Simulation summary

Q: What does rSCAN give for tetragonal Ba3Tl2O6 [#139]?
A: The density of states within about 0.4 eV of the Fermi energy is 0.064 states/eV per atom.

Q: What does optPBE-vdW give for Ca2IrPtZn [Cm]?
A: The density of states within about 0.4 eV of the Fermi energy is 0.364 states/eV per atom.

Task: estimate the r2SCAN result for orthorhombic BaSr3ZnAu [#25].
Answer: density of states within about 0.4 eV of the Fermi energy 1.109 states/eV per atom and largest normal-mode wavenumber at the simulation cell's Brillouin-zone center 118.5 cm^-1

Q: What does r²SCAN+D3(BJ)-ATM+SOC give for W2GeSi3 [P4/nmm]?
A: The density of states within about 0.4 eV of the Fermi energy is 0.127 states/eV per atom.